crystal  case  theory  P–As distance for the bond formed in the reaction, in the product [angstrom]  H–As distance for the bond formed in the reaction, in the product [angstrom]
clean (2×2)-reconstructed GaAs(111)B surface  reaction PH2C(CH3)3(g) → PHC(CH3)3* + H* (dissociative adsorption) at two atoms of one trimer (bare As and bare As), 1.66 nm² cell  r2SCAN+rVV10  2.32  1.53